Calculated properties

clean monoclinic HfO₂(-111) slab, I atom (in I3Ti; bonded to Ti, and to Hf of the surface) of reacted TiI4 (split into I3Ti (on Hf and O) and I (on Hf)), adsorbed at a surface density of 0.76 × 10¹⁴ per cm²
functional: HSE06 ΔSCF on r²SCAN+rVV10 geometries
remark: not checked against measurements; other products may be lower
core-level I 3d5/2 binding-energy shift (relative to I bonded to Ti in gaseous titanium tetraiodide): -1.36 eV